{"compound": "ScNiCu", "space_group": "Cmcm, No. 63", "method": "r²SCAN", "resistivity times mean free path along worst axis [×10⁻¹⁶ Ω m²]": 15.2}